{"formula": "oxygen-modified monolayer MoS₂ with 11.5 O per nm²", "case": "recoil ejection of SO2 from the surface, kick along the outward normal to the group SO2 as a whole, which has 2 S-O bonds to the surface and whose S lies 3.55 Å below the highest atom, 1.40 nm² cell at 0 K", "xc": "r2SCAN molecular dynamics", "remark": "not checked against measurements; may be off, as the trajectory didn't conserve energy well", "residual outward E_trans of escaped SO₃ (est., E_recoil = 2.747 eV) [eV]": 0.08}